| crystal | space group | theory | remark | result |
|---|---|---|---|---|
| Sc2TiAl | No. 225 | HSE06 | - | calculated band-gap energy 0.00 eV |
| TiRuCu4 | No. 216 | PBEsol | without LO-TO splitting | ω_max(Γ) 405 cm^-1 |
| MgTl2Se4 | R-3m | rVV10 | - | mean atomic volume 29.5 Å³/atom |
| VPtAl2 | No. 123 | PBEsol | - | Debye temperature from elastic wave velocities 421.7 K |